DFT results

SCAN gives bismuth antimonate (Cmmm) a formation enthalpy of -1.37 eV/atom.
DFT-HSE06 predicts that Ba4SnCl10 (I4/m) has a formation enthalpy of -2.40 eV/atom.
DFT (LDA) gives Ag2InGaGeO6 (C2) (remark: doubtful: it includes the strain energy of another functional's geometry) a formation enthalpy of -1.47 eV/atom.
DFT (LDA) predicts that BaAg2PbSSe3 (Cm) (remark: doubtful: it includes the strain energy of another functional's geometry) has a formation enthalpy of -0.59 eV/atom.
DFT-r2SCAN predicts that CrInTe4 (P2/m) (remark: doubtful: it includes the strain energy of another functional's geometry) has a formation enthalpy of -0.25 eV/atom.
DFT-PBEsol predicts that Ag2ZrSe3 (Cmc2_1) has a formation enthalpy of -0.54 eV/atom.
DFT (LDA) gives CdGaAlSe3Te (P1) (remark: doubtful: it includes the strain energy of another functional's geometry) a formation enthalpy of -0.56 eV/atom.
RPA@PBEsol gives MnAl2 (P4/mmm) (remark: doubtful: it includes the strain energy of another functional's geometry) a formation enthalpy of -0.19 eV/atom.
OFR2 predicts that LaAgPb (P6_3mc) has a formation enthalpy of -0.59 eV/atom.
PET-OMAD-S (machine-learned potential) predicts that AlYAg2 (Fm-3m) has a formation enthalpy of -0.36 eV/atom.
PET-MAD-S 1.6 (machine-learned potential) predicts that Ga6IrTeSe (P-62c) has a formation enthalpy of -0.12 eV/atom.
MS1 gives LaRuC2 (Cmcm) (remark: doubtful: it includes the strain energy of another functional's geometry) a formation enthalpy of -0.17 eV/atom.